Calculated properties

compound; space group; system; theory; remark; result
amorphous multicomponent oxide with In, Ga and Zn cations in a mole ratio of 4:1:1; -; "In atom (bonded to 6 O; 3.87 Å from the defect) at an O vacancy holding one H (charge -1; as H on metal; the missing O was bonded to 4 In; nearest metals In at 1.8 Å, In at 2.1 Å, In at 2.5 Å, In at 2.5 Å and Ga at 3.4 Å)"; LAK on r²SCAN geometries; "such values missed their lab check, which had only other elements; a learned potential made the glass; it may ionize in a larger cell; metals trap two of the electrons, and in HSE06 such forms are almost never as stable as charge +1"; indium-115 quadrupolar coupling C_Q -120 MHz
clean GaAs (110); -; "reaction Ga(CH3)3(g) → Ga(CH3)2* + CH3* (dissociative adsorption; Ga(CH3)2 goes to the As atom and CH3 to the Ga atom) at two top atoms that face each other across a trough (bare Ga and bare As), periodic surface cell, 1.35 nm²"; r²SCAN+rVV10; -; ΔE_ZPE of the product state, referenced to the separated reactants 0.03 eV
activated complex of the gas-phase reaction in which Si2Cl6 silylates BBr3 to yield BBr2SiCl3 and SiBrCl3; -; via the spin-singlet route; ωB97X-D3(BJ); -; "magnitude of the imaginary vibrational frequency 139 cm^-1; d(B–Si) of the additional bond between the reactants 2.37 angstrom; Mayer bond order of the additional B–Si bond between the two reactants 0.33; d(Br–Si) of the additional bond between the reactants 2.76 angstrom; Mayer bond order of the additional Br–Si bond between the two reactants 0.30; Hirshfeld charge of the first reactant fragment -0.03 e"
amorphous multicomponent oxide with In, Ga and Zn cations in a mole ratio of 2:1:2; -; "In atom (bonded to 6 O; to 5 O without the defect; 3.57 Å from the defect) at an O vacancy holding two H (charge 0; as two H on metals; the missing O was bonded to 1 In, 1 Ga and 1 Zn; nearest metals Ga at 1.7 Å, Zn at 2.1 Å, In at 2.2 Å, Zn at 3.4 Å and Ga at 3.5 Å)"; r2SCAN meta-GGA; "not checked against measurements; a learned potential made the glass; with the core hole its sign may differ"; "In 1s XPS binding energy shift (initial-state approximation) referenced to the mean of all In sites in the defect-free film 0.41 eV; ΔEB(In 1s, initial state) with respect to the same site in the defect-free cell -0.16 eV"
quartz (SiO2); P3221, #154; C_Si–H_i pair, overall spin moment 1 μB when the defect charge is 0, 0 μB when it is -1, metastable arrangement when it is 0; r2SCAN meta-GGA; "one charge is never the lowest (negative U); this method missed its lab check"; "E(0/-1) - E_VBM 3.73 eV; E_CBM - E(0/-1) 2.87 eV"
a-Ga2O3; -; "Ga atom (bonded to 4 O; 3.16 Å from the defect) at an O vacancy holding one H (charge -1; as H on metal; the missing O was bonded to 3 Ga; nearest metals Ga at 1.5 Å, Ga at 1.8 Å, Ga at 2.2 Å, Ga at 3.3 Å and Ga at 3.4 Å)"; HSE06 on r²SCAN geometries; "such values missed their lab check; a learned potential made the glass; metals trap two of the electrons"; ⁷¹Ga C_Q -26.7 MHz
SiFI2* → SiFI* + I* on the Mo/Si-terminated (110) surface of tetragonal MoSi2; -; -; RPBE//rev-vdW-DF2; not checked against measurements; reaction energy with each species adsorbed separately 0.15 eV
zinc-blende InP; F-43m, #216; C_P–Cd_In pair, charge -1, spin 1/2, about C3v symmetry, nucleus: In with 4 P at 2.56 to 2.57 Å, 6.24 Å from the atom with the most spin, mean of 3 alike; PBEsol on HSE06 geometries; -; Voronoi atomic spin population ρ 0.004 electrons
4H-SiC; P63mc; In on C's site, 4H polytype, hexagonal (h) C site, charge +2, 3 unpaired electrons; r²SCAN + T-matrix; "not checked against measurements; the defect's scattering is probably a little low; a charged defect's resonance can depend on the cell's size; leaves out scattering by the defect's spin or reorientation"; lowest phonon resonance frequency (sharp or broad resonance) in the scattering phase shifts 3.0 THz
Si dangling bond bonded back to two Si atoms and one O atom near the interface between SiO2 and Si(001), model 3; -; 0.7 Å into the Si from interface 2, total charge 0, reaction: Si-H + H′2 → Si-H′ + HH′; HISS + transition-state theory with a kT/h prefactor; "one path at one site in one model; the products have a lower arrangement; the same calculation in HSE06 missed its lab check"; "log10 of the reverse-reaction rate per second with zero-point vibrational energy correction, 125 °C -5.9; log10 of the reverse-reaction rate per second with zero-point vibrational energy correction, 400 °C 2.0"
α-GaN; -; Zn_Ga–V_N pair, M_tot = 1 μ_B at q = +1, M_tot = 0 μ_B at q = 0; r2SCAN meta-GGA; one charge is never the lowest (negative U); "generalized coordinate change ΔQ, charge states +1/0 3.49 amu^½ Å; largest atom displacement on changing charge state, +1/0 0.24 angstrom"
the reaction Mo((CH3)3CN)2Cl2* → Mo((CH3)3CN)2Cl* + Cl* on Mo(110) precovered with 3.4 C2H5 per nm²; -; 1.75 nm² cell; optB88-vdW//rev-vdW-DF2; "the same calculation in rev-vdW-DF2 missed its lab check on clean surfaces' barriers; the saddle has no imaginary mode on a rigid slab"; transition-state energy referenced to the vapor-phase reactant -4.18 eV
2H-AlN; -; Li_Al–Mg_Al pair, charge 0, spin 3/2, about Cs symmetry, nucleus: Al with 4 N at 1.87 to 1.89 Å, 3.74 Å from the atom with the most spin, mean of 2 alike; DD-PBE0 on HSE06 geometries; -; "²⁷Al CQ 4.04 MHz; Voronoi atomic spin population ρ -0.002 electrons"
CCHCHCHCC(ads) on N-precovered Ir(111) with an N areal density of 3.9 × 10^14 cm⁻²; -; cell cross-section 1.03 nm^2; RPBE//rev-vdW-DF2; the same calculation in rev-vdW-DF2 missed its lab check on clean surfaces; "reaction energy of formation from gaseous CH4 and gaseous H2 8.96 eV; weakening of adsorption relative to the clean surface (positive if weaker) 0.95 eV"
ferroelectric orthorhombic HfO2; -; C_O, O sublattice position coordinated by 4 Hf atoms, mean separation 2.18 Å, total spin magnetization 0 μB (charge state +2), 1 μB (charge state +1), metastable state of the +2 defect; HISS; such values missed their lab check; "photoluminescence linewidth at 0 K for recombination of a conduction-band electron with the defect in charge state +2 0.57 eV; full width at half maximum of the emission band at 0 K for hole capture at charge +1 0.56 eV"
slab of Pca2_1 Hf0.5Zr0.5O2(111) in contact on both sides with the (111) surface of short-circuited platinum electrodes; -; 6 cation planes thick, ordered alloy, fcc Pt strained to fit the film, abrupt single-domain model, polarization counted from cubic fluorite, with 1/2 O added and 1/2 H added for each outermost cation at its top interface, polarized away from the top interface; LDA on r²SCAN+rVV10 geometries; "not checked against measurements; an electrode reconstructed; an electrode reconstructed in the reference capacitor"; top-interface n-type SBH change from its stoichiometric value 0.48 eV
amorphous In-Ga-Zn oxide (In:Ga:Zn = 2:1:1); -; "O atom (of a hydroxyl; neighbours Zn at 2.10 Å (which has 4 O), In at 2.21 Å (5 O), In at 2.28 Å (5 O); H at 1.007 Å; 1.01 Å from the defect) at interstitial H (charge +1; as a hydroxyl; nearest metals Ga at 2.5 Å, Zn at 2.6 Å, In at 2.7 Å, Zn at 2.8 Å and In at 3.0 Å), 1 eV broadening, energy scale calibrated to ZnO's measured peak"; LAK with a full core hole on r²SCAN geometries; "not checked against measurements; a learned potential made the glass; includes a lasting rearrangement of the glass"; "cross section at the 1st of 3 maxima in the O K-edge NEXAFS spectrum 0.86 Mb; cross section at the 2nd of 3 maxima in the O K-edge NEXAFS 1.21 Mb; O K-edge XANES intensity at the top of peak 3 of 3 (as a cross section) 0.37 Mb"
luzonite Ga3AlAs4; P-43m, #215; N_As, ordered alloy; DD-RSH-CAM; -; only stable charge state 0.00 e
amorphous In-Ga oxide (In:Ga = 3:1); -; "In atom (with a share of the trapped electrons; neighbours O at 2.03, 2.15, 2.21, 2.34 and 2.48 Å; nearest metal In at 2.91 Å; 2.78 Å from the defect) at interstitial H (charge -1; as a hydroxyl; nearest metals In at 2.4 Å, In at 2.6 Å, In at 2.8 Å, In at 2.8 Å and In at 3.5 Å)"; r2SCAN meta-GGA; "not checked against measurements; a learned potential made the glass; it may ionize in a larger cell; metals trap two of the electrons, and in HSE06 such forms are almost never as stable as charge +1; includes a lasting rearrangement of the glass; without the cell's charged background, about 0.2 eV higher per unit of positive charge; with the core hole its sign may differ"; "In 1s XPS binding energy shift (initial-state approximation) referenced to the mean of all In sites in the defect-free film 0.30 eV; ΔEB(In 1s, initial state) with respect to the same site in the defect-free cell -0.02 eV"
pristine α-Al2O3(0001); -; "band of the antisymmetric N-C stretch of CH3 bonded to N (the higher in wavenumber of 2 such; one mode per cell) at the reacting site after the step SiMe2(NMe2)2 → SiMe2(NMe2)* + NMe2*, supercell cross-section 1.4 nm²"; DFT (PBEsol); "such values missed their lab check in r2SCAN+rVV10; other bonds also changed, which the equation doesn't show; the product may have lower forms"; harmonic vibrational wavenumber ν̃ 1192 cm^-1
aqueous cleavage of the Si-C bond of Si(OH)-CH2 at a corner of the cage Si4(CH2)6, whose other corners bear H (a cluster model of SiC) by water; -; 3 further explicit waters, in pure water, a second alternative to the lowest path found, direct path with no adduct; PBE0-D3(BJ)/SMD//B3LYP-D4; this method missed its lab check; Gibbs free energy barrier at 25 °C (largest rise from the reactants or any preceding minimum) 200.0 kJ mol⁻¹
Tl-substituted 4H-SiC (P63mc, 2.78% of C atoms replaced, dopant density 1.3×10²¹ cm⁻³); -; ordered array of neutral impurities on hexagonal (h) sites, 4 nearest-neighbor Si, pure host's r2SCAN lattice, local symmetry 3m, spin-orbit coupling neglected; HSE06 on r²SCAN geometries; "not checked against measurements; another form is close in energy, and other methods may prefer it"; "calculated average energy of the lowest minority-spin dopant band in the gap above the VB edge 1.43 eV; calculated bottom of the lowest minority-spin impurity band in the gap, above the valence band edge 1.28 eV; calculated top of the lowest minority-spin impurity-derived gap band above Ev 1.46 eV; filling fraction of the lowest-lying minority-spin impurity band within the gap 100 %; Tl contribution to the lowest impurity band within the band gap, minority-spin channel 31 %; contribution of the neighbors of Tl to the lowest minority-spin impurity band in the gap 26 %"
interstitial Ga near the interface of amorphous SiO2 on amorphous InGaZnO4 (model 2); -; 2.3 Å into the amorphous SiO2 from interface 2, bonded to 5 O at charge +3, bonded to 1 O at charge +1; HSE06 hybrid DFT; "one site in one model; one charge is only metastable; not converged with the cell's size; an unsure charge correction; its depth differs with its charge; this method missed its lab check"; "(+3/+2) charge transition level above the a-InGaZnO4 VBM 3.96 eV; E_CBM(a-InGaZnO4) − ε(+3/+2) -1.33 eV; (+3/+2) charge transition level above the a-SiO2 VBM 4.81 eV; E_CBM(a-SiO2) − ε(+3/+2) 2.66 eV; (+3/+1) charge transition level above the a-InGaZnO4 VBM 2.87 eV; E_CBM(a-InGaZnO4) − ε(+3/+1) -0.24 eV"
Ge(001)-(2×1):H surface, apart from the reacting sites; -; "reaction SiH3CH3(g) → SiH3* + CH3* (dissociative adsorption; SiH3 goes to the Sn atom and CH3 to the Ge atom) at the two atoms of one dimer (bare Ge and bare Sn), periodic surface cell, 2.56 nm²"; HSE06-D3(BJ)//r²SCAN+rVV10; "r2SCAN+rVV10 missed its lab check on barriers; the saddle covers only part of the step"; "energy barrier measured from the adsorbed state 1.48 eV; transition-state energy relative to the separated reactants 0.85 eV"